{"formula": "Zr2FeAs", "sg": "P2_1/m, No. 11", "xc": "r2SCAN meta-GGA", "number of 4p electrons per arsenic atom in filled states": 3.8, "occupied As 4p band center relative to the Fermi level [eV]": -4.14}
{"formula": "Hf6NiP2", "sg": "P-62m, No. 189", "xc": "r2SCAN meta-GGA", "number of 5d electrons per hafnium atom in filled states": 3.1, "occupied Hf 5d band center relative to the Fermi level [eV]": -2.13, "number of 3d electrons per nickel atom in filled states": 8.7, "occupied Ni 3d band center relative to the Fermi level [eV]": -2.90, "number of 3p electrons per phosphorus atom in filled states": 3.7, "occupied P 3p band center relative to the Fermi level [eV]": -4.20}
{"formula": "La4MgAg3", "sg": "Pmmm, No. 47", "xc": "r2SCAN meta-GGA", "number of 5d electrons per lanthanum atom in filled states": 2.4, "occupied La 5d band center relative to the Fermi level [eV]": -1.48, "number of 4f electrons per lanthanum atom in filled states": 0.1, "occupied La 4f band center relative to the Fermi level [eV]": -1.23, "number of 4d electrons per silver atom in filled states": 9.7, "occupied Ag 4d band center relative to the Fermi level [eV]": -5.00}
{"formula": "LaYRu2Zn", "sg": "Imm2, No. 44", "xc": "r2SCAN meta-GGA", "number of 4d electrons per ruthenium atom in filled states": 7.5, "occupied Ru 4d band center relative to the Fermi level [eV]": -1.85, "number of 3d electrons per zinc atom in filled states": 9.9, "occupied Zn 3d band center relative to the Fermi level [eV]": -7.17}
{"formula": "La2Ni2Ga", "sg": "C2/c, No. 15", "xc": "r2SCAN meta-GGA", "number of 5d electrons per lanthanum atom in filled states": 2.3, "occupied La 5d band center relative to the Fermi level [eV]": -2.21, "number of 4f electrons per lanthanum atom in filled states": 0.2, "occupied La 4f band center relative to the Fermi level [eV]": -1.57, "number of 3d electrons per nickel atom in filled states": 8.8, "occupied Ni 3d band center relative to the Fermi level [eV]": -1.91}
{"formula": "La2SnO5", "sg": "Pnma", "xc": "r2SCAN meta-GGA", "number of 5d electrons per lanthanum atom in filled states": 1.1, "occupied La 5d band center relative to the valence band maximum [eV]": -1.83, "number of 4f electrons per lanthanum atom in filled states": 0.2, "occupied La 4f band center relative to the valence band maximum [eV]": -0.86, "number of 5s electrons per tin atom in filled states": 0.7, "occupied Sn 5s band center relative to the valence band maximum [eV]": -5.83}
{"formula": "Ru6Cu3Sb8", "sg": "P-3m1, No. 164", "xc": "r2SCAN meta-GGA", "number of 5p electrons per antimony atom in filled states": 3.2, "occupied Sb 5p band center relative to the Fermi level [eV]": -4.01}
{"formula": "CaLaFeSnO6", "sg": "Pc, No. 7", "xc": "r2SCAN+U", "number of 5s electrons per tin atom in filled states": 0.6, "occupied Sn 5s band center relative to the valence band maximum [eV]": -6.65, "number of 5p electrons per tin atom in filled states": 0.9, "occupied Sn 5p band center relative to the valence band maximum [eV]": -3.92, "number of 2p electrons per oxygen atom in filled states": 5.1, "occupied O 2p band center relative to the valence band maximum [eV]": -2.14}
{"formula": "La4AsS2", "sg": "Cmcm, No. 63", "xc": "r2SCAN+rVV10", "number of 4p electrons per arsenic atom in filled states": 3.7, "occupied As 4p band center relative to the Fermi level [eV]": -2.78, "number of 3p electrons per sulfur atom in filled states": 4.4, "occupied S 3p band center relative to the Fermi level [eV]": -4.64}
{"formula": "Ca2Ir4AlSi3", "sg": "P-4m2, No. 115", "xc": "r2SCAN meta-GGA", "number of 5d electrons per iridium atom in filled states": 8.3, "occupied Ir 5d band center relative to the Fermi level [eV]": -3.35, "number of 3p electrons per aluminum atom in filled states": 2.1, "occupied Al 3p band center relative to the Fermi level [eV]": -4.26, "number of 3p electrons per silicon atom in filled states": 2.9, "occupied Si 3p band center relative to the Fermi level [eV]": -4.36}
{"formula": "Y4Ga2O9", "sg": "P2_1/c, No. 14", "xc": "r2SCAN meta-GGA", "number of 4d electrons per yttrium atom in filled states": 1.1, "occupied Y 4d band center relative to the valence band maximum [eV]": -2.10, "number of 4s electrons per gallium atom in filled states": 0.5, "occupied Ga 4s band center relative to the valence band maximum [eV]": -5.03, "number of 4p electrons per gallium atom in filled states": 0.8, "occupied Ga 4p band center relative to the valence band maximum [eV]": -2.89}
{"formula": "Mg2RuGa6", "sg": "P-3m1, No. 164", "xc": "r2SCAN meta-GGA", "number of 4d electrons per ruthenium atom in filled states": 7.7, "occupied Ru 4d band center relative to the Fermi level [eV]": -2.20, "number of 4s electrons per gallium atom in filled states": 1.1, "occupied Ga 4s band center relative to the Fermi level [eV]": -6.57, "number of 4p electrons per gallium atom in filled states": 2.3, "occupied Ga 4p band center relative to the Fermi level [eV]": -3.96}